DFT results

monoclinic Cd4SSe3TeZn [C2, no. 5], C2-ordered, unlike-pair fraction 50% by HSE06 -> calculated energy gap 1.37 eV
ZrRuSi [P4/nmm] by LAK -> calculated energy gap 0.00 eV; vs measured: ZrRuSi (Fe2P type, P-62m): band gap = 0 eV (a metal, no gap)
tetragonal Ca3HfO7Sn [I4mm, no. 107] by r²SCAN -> calculated energy gap 3.85 eV
triclinic C6H8Br4Hg2N2 [P-1, no. 2] by HSE06+D3(BJ) -> calculated energy gap 3.80 eV
CsPbBr3 [P4/mbm] by TASK -> calculated energy gap 3.19 eV
cubic GeNSc3 [Pm-3m, no. 221], at 12 gigapascals by N12 -> calculated energy gap 0.00 eV
tetragonal Cl4HLi5 [I4/mmm, no. 139], uniaxially strained by +2% along [110] by AM05 -> calculated energy gap 4.60 eV
rhombohedral Al6MoO12 [R-3, no. 148] by PBEsol+DMFT -> calculated energy gap 3.18 eV
V2W2C3 [C2/m], on the lattice of V2Cr2C3 by GGA-PBEsol -> calculated energy gap 0.00 eV
monoclinic CCdCr2 [Cm, no. 8], spiral magnetic structure, 120° turn angle by r²SCAN -> calculated energy gap 0.00 eV
MgLa3Ce3Sn [P-4m2] by rMS-RPBEl -> calculated energy gap 0.00 eV
ZrSeTe [P1] by MS2 -> calculated energy gap 0.00 eV
hexagonal CuHf6SeTe [P-6, no. 174] by HSE06 -> calculated energy gap 0.00 eV
monoclinic La5O12Sn2 [C2/m, no. 12] by HSE06 -> calculated energy gap 0.00 eV
Ni4AuIn [C2/m], at 5 GPa by r²SCAN -> calculated energy gap 0.00 eV
tetragonal Ba2HfO6Ta [P4/mmm, no. 123], +2% biaxial strain parallel to (110) by HSE06 -> calculated energy gap 0.00 eV
trigonal BePb5S3Se3 [P3m1, no. 156] by PBE0 -> calculated energy gap 1.89 eV
triclinic Hg2Mg3S4Se2Zn [P1, no. 1] by r²SCAN -> calculated energy gap 1.92 eV
tetragonal HfInPd2 [P4/mmm, no. 123], uniaxially strained by +0.75% along [100] by HSEsol -> calculated energy gap 0.00 eV; vs measured: unstrained HfInPd2 (Heusler, Fm-3m): band gap = 0 eV (a metal, no gap)
Sr3Mg3In2Ga [P-62m] by r²SCAN -> calculated energy gap 0.00 eV
trigonal Au2CdLaZn2 [P-3m1, no. 164] by HISS -> calculated energy gap 0.00 eV
tetragonal MgPb4SSe4 [I4/m, no. 87], at 3 gigapascals by HSE06 -> calculated energy gap 1.19 eV
tetragonal boron antimonide (BSb) [P4_2/mnm, no. 136] by HSE06 -> calculated energy gap 1.19 eV
monoclinic Ge3Se4 [C2/m, no. 12], +1.6% equibiaxial strain in (010), other strain components zero by LDA -> calculated energy gap 0.00 eV
PdCuSn6 [R-3] by r2SCAN+rVV10 -> calculated energy gap 0.00 eV
rhombohedral Hg2SeTe4Zn3 [R3m, no. 160] by HSE06 -> calculated energy gap 0.67 eV
trigonal S7SeTi2Zr2 [P3m1, no. 156], keeping the Hf2Zr2S7Se lattice by HSE03 -> calculated energy gap 0.73 eV
Bi7SbTe12 [Pm] by HSE12 -> calculated energy gap 1.05 eV
trigonal Lu6O6S2Se [P-31m, no. 162] by r2SCAN-L -> calculated energy gap 2.96 eV
orthorhombic tridymite (silicon dioxide) [C222_1, no. 20] by HSE06 -> calculated energy gap 7.39 eV; vs measured: SiO2 (phase not stated): band gap = 9.0 eV (indirect)
ZrAs2O6F2 [P-3m1] by B1WC -> calculated energy gap 5.62 eV
tetragonal NiPt6Ru [P4/mmm, no. 123] by optB88-vdW -> calculated energy gap 0.00 eV